Calculated properties

formula; case; theory; remark; minimum bond distance r_min(Ru–Ru) [Å]; longest Ru–Ru bond length [Å]; Ru–N bond length to the adsorbate [Å]
Ru(0001) surface with a 1/4 ML p(2×2) oxygen adlayer in hcp hollow sites; "surface Ru atom (bonded to 9 Ru, and to N of the adsorbate; 1.1 Å below the adsorbate-free surface's top heavy atom) beside reacted SiH2(NHtBu)2 (split into C8H20N2Si (on O and Ru) and 2 × H (on Ru)), coverage 0.57 × 10¹⁴ cm⁻²"; r2SCAN+rVV10; other products may be lower; 2.59; 2.81; 2.28